Simulation summary

single Sb adatom on uncoated GaN(10-10)
functional: r2SCAN+rVV10
nearest N neighbor distance at the minimum-energy binding site: 2.17 Å
elevation above the unadsorbed surface's outermost atom at the energetically lowest site: 1.90 Å
atoms-in-molecules (AIM) charge at the lowest-energy site: 0.32 e
absolute Hirshfeld spin moment of the adatom at its most stable site: 0.82 μ_B

Y/β-Mo2N(001) (single adatom, clean surface)
functional: rev-vdW-DF2
nearest N neighbor distance at the minimum-energy binding site: 2.17 Å
elevation above the unadsorbed surface's outermost atom at the energetically lowest site: 1.90 Å
atoms-in-molecules (AIM) charge at the lowest-energy site: 1.08 e
absolute Hirshfeld spin moment of the adatom at its most stable site: 0.00 μ_B